[r2SCAN on r2SCAN+rVV10 geometries] amorphous-phase GeS2, one CO2 molecule, at the bottleneck of one simulation cell, centered 1.87 Å from the nearest atom of the unperturbed glass, shortest guest–host contact O···S 2.87 Å (remark: not checked against measurements; a learned potential made the glass): activation energy of permeability (peak of the lowest-barrier path across the glass, gas-phase reference) = 0.73 eV